DFT results

GFN1-xTB (tight binding) run on Ga2InN3 in P-3m1, -1% uniaxial strain along [11-20] finished: volume = 12.0 Å3/atom
PBE run on TiWCN in R3m finished: volume = 10.2 Å3/atom